Relaxed structures from a DFT study of gaseous Pt(CO)3(py); name: tricarbonyl(pyridine)platinum

They can include metastable forms and fragments. An ion may have rearranged or come apart. Learned potentials proposed many of the starting structures.

The neutral form of Pt(CO)3(py) (8 C, 5 H, 1 N, 3 O and 1 Pt atoms, singlet), relaxed in ωB97X-D3(BJ):
18
pbc="F F F"
Pt -0.329 1.532 -1.701
C 1.461 1.717 -2.419
O 2.488 1.875 -2.894
C -1.595 0.584 -2.824
O -2.337 0.095 -3.542
C -1.014 3.04 -0.687
O -1.421 3.973 -0.169
C 1.262 -0.419 0.542
C 1.502 -1.332 1.567
C 0.412 -1.954 2.174
C -0.871 -1.635 1.733
C -1.011 -0.709 0.702
N 0.033 -0.113 0.119
H 2.087 0.092 0.038
H 2.527 -1.547 1.877
H 0.562 -2.677 2.981
H -1.757 -2.095 2.179
H -1.998 -0.428 0.323

The cation of Pt(CO)3(py) (8 C, 5 H, 1 N, 3 O and 1 Pt atoms, charge +1, doublet), relaxed in ωB97X-D3(BJ):
18
pbc="F F F"
Pt -0.36 1.223 -1.59
C 1.025 0.223 -2.64
O 1.654 -0.457 -3.284
C -1.288 1.927 -3.159
O -1.698 2.45 -4.073
C -1.056 2.616 -0.328
O -1.622 3.312 0.358
C 1.153 0.07 0.837
C 1.425 -0.75 1.925
C 0.506 -1.744 2.263
C -0.653 -1.883 1.499
C -0.854 -1.026 0.425
N 0.036 -0.071 0.106
H 1.839 0.864 0.532
H 2.345 -0.605 2.494
H 0.692 -2.405 3.114
H -1.399 -2.647 1.727
H -1.745 -1.095 -0.203

The anion of Pt(CO)3(py) (8 C, 5 H, 1 N, 3 O and 1 Pt atoms, charge -1, doublet), relaxed in ωB97X-D3(BJ):
18
pbc="F F F"
Pt 0.851 0.534 -3.121
C 1.282 0.893 -4.95
O 1.541 1.112 -6.06
C -0.182 -1.001 -2.677
O -0.816 -1.929 -2.373
C 1.451 1.718 -1.758
O 1.798 2.424 -0.899
C -0.213 0.457 3.167
C 0.178 0.724 1.853
C -0.228 -0.152 0.846
C -1.005 -1.255 1.203
C -1.339 -1.428 2.547
N -0.956 -0.596 3.52
H 0.089 1.127 3.981
H 0.788 1.599 1.615
H 0.056 0.021 -0.196
H -1.343 -1.965 0.443
H -1.95 -2.284 2.86
